First-principles data

silicon monophosphide (SiP) (R3m) / r²SCAN / bulk elastic modulus: 32 GPa
rubidium ditungstate (Rb2W2O7) (P21/c) / r²SCAN / bulk elastic modulus: 56 GPa
Mg3AlN (Pm-3m) / r²SCAN / bulk elastic modulus: 79 GPa
CsCo3O6 (C2/m) / r²SCAN+U / bulk elastic modulus: 70 GPa
spinel AgIn5S8 / r²SCAN / bulk elastic modulus: 73 GPa
Zn2PN3 (Cmc21) / r²SCAN / bulk elastic modulus: 195 GPa
LiSi2N3 (Cmc21) / r²SCAN+rVV10 / bulk elastic modulus: 171 GPa
InTeS (P21/c) / r²SCAN+rVV10 / bulk elastic modulus: 37 GPa
Ba2CdRuO6 (Fm-3m) / r²SCAN / bulk elastic modulus: 132 GPa
GdNiSi2 (Cmcm) / r²SCAN / bulk elastic modulus: 128 GPa
NaCaMgAlSi4O12 (C2) / r²SCAN / bulk elastic modulus: 129 GPa
LiBeBO3 (P-1) / r²SCAN / bulk elastic modulus: 104 GPa
MgInGaO4 (Imma) / r²SCAN / bulk elastic modulus: 174 GPa
ordered In0.75Al0.25P (I-42m) / r²SCAN / bulk elastic modulus: 74 GPa
Y2OSe2 (C2/m) / r²SCAN / bulk elastic modulus: 58 GPa
TiMo3B4 (Amm2) / r²SCAN / bulk elastic modulus: 301 GPa
Fe7Pt (Im-3m) / r²SCAN / bulk elastic modulus: 196 GPa
Fe8O9 (P1) / r²SCAN+U / bulk elastic modulus: 155 GPa
MnPdO4 (P21/c) / r²SCAN+U / bulk elastic modulus: 219 GPa
Sb2TeSe2 (C2/m) / r²SCAN+rVV10 / bulk elastic modulus: 26 GPa
Hf2NbFe8Al (R3m) / r²SCAN / bulk elastic modulus: 150 GPa
ReNi (P4/mmm) / r²SCAN / bulk elastic modulus: 308 GPa
Tl4Ni7(PO4)6 (Cm) / r²SCAN+U+rVV10 / bulk elastic modulus: 106 GPa
Cu2MgSnTe4 (I-4) / r²SCAN+rVV10 / bulk elastic modulus: 50 GPa